Calculated properties

When YScO2 (space group R-3m, no. 166) is calculated with r2SCAN, the calculated bandgap is 0.00 eV.

When the Na7VO6(100) surface (space group Pna21, no. 33) is calculated with r2SCAN, the surface energy γ is 0.41 J/m².